Simulation summary

Calculations on Gd₂Nb₂PO₇ (P1) (middle pair) with r²SCAN yield a computed largest gap near E_F of 1.233 eV and a computed occupied-unoccupied gap of 1.233 eV.

Calculations on a neutral Ga interstitial in SrGa2B2O7 (Cmcm) (48-atom cell) with PBEsol yield a computed largest gap near E_F of 2.109 eV and a computed occupied-unoccupied gap of 0.212 eV.